{"compound": "OsAu₈Cs₈I₁₅Br₈", "space_group": "Cm", "method": "HSE06 hybrid DFT", "calculated minimum direct band gap [eV]": 0.64}
{"compound": "SiN₂(100) surface", "space_group": "Pa-3", "method": "r2SCAN meta-GGA", "valence band maximum below the vacuum level [eV]": 6.10}
{"compound": "CdAg₂GeSe₂S₂", "space_group": "C2", "method": "r²SCAN+rVV10", "shear elastic modulus [GPa]": 14, "Young modulus [GPa]": 39}
{"compound": "ordered Mg₀.₇₅Cd₀.₂₅Te", "space_group": "P-43m", "method": "a fit to the RPA's screening (on r²SCAN's bands)", "range-separation parameter of the model dielectric function [Å⁻¹]": 1.10}
{"compound": "FeGe₁₅Te₈Se₈", "space_group": "P1", "method": "r2SCAN meta-GGA", "E_form [eV per atom]": -0.08}
{"compound": "Fe₄NiCdO₈", "space_group": "R3m", "method": "r²SCAN+U", "shear elastic modulus [GPa]": 57, "Young modulus [GPa]": 153}
{"compound": "In₂Pt₃Ba(21-32) surface", "space_group": "P6/mmm", "method": "r2SCAN meta-GGA", "E_vac − E_F [eV]": 3.60}
{"compound": "NiTa", "space_group": "Cmcm", "method": "r2SCAN meta-GGA", "magnetic moment [μB/atom]": 0.00}
{"compound": "Ta₃Ge₂", "space_group": "P4/mbm", "method": "r2SCAN meta-GGA", "degree of elongation of the equilibrium particle shape": 1, "flatness of the Wulff construction": 1.04, "percentage area of the main crystallographic form in the equilibrium habit [%]": 56, "Wulff-averaged surface energy [J/m²]": 1.708, "formation energy at a particle size of 5 nm [eV per atom]": -0.102, "ECS sphericity": 0.95}
{"compound": "In₃₁BiTe₃₂S₁₆", "space_group": "Cm", "method": "HSEsol", "calculated E_g [eV]": 1.56}
{"compound": "NbRh", "space_group": "P4/mmm", "method": "r2SCAN meta-GGA", "density [g cm⁻³]": 10.40, "energy relative to competing phases [meV/atom]": 0, "energy of cohesion [eV per atom]": 6.39, "density of states at the Fermi energy [per eV per atom]": 0.79}
{"compound": "Sc2MoO6", "space_group": "P42/mnm", "method": "a search for hops corrected in HSE06 (with a learned potential, which alone relaxed some or all structures)", "HSE06 migration barrier of interstitial Cu along the lowest-energy path [eV]": 0.361}
{"compound": "V₉NiO₁₅", "space_group": "P-1", "method": "r2SCAN meta-GGA", "K_0 [GPa]": 230}
{"compound": "Nb₅Ta₆", "space_group": "C2/m", "method": "r2SCAN meta-GGA", "magnetic moment [μB/atom]": 0.00}
{"compound": "tetradymite Bi₂Te₂S", "method": "the RPA on parting layers (on PBEsol's orbitals, with r²SCAN+D4's spacing and relaxation)", "exfoliation energy per unit area at the RPA level [meV Å⁻²]": 18.2}
{"compound": "Hg2CdZnS4", "space_group": "I-42m", "system": "element: Cd", "method": "r2SCAN meta-GGA", "mean screening shift of the Cd 3d5/2 core level [eV]": 1.02}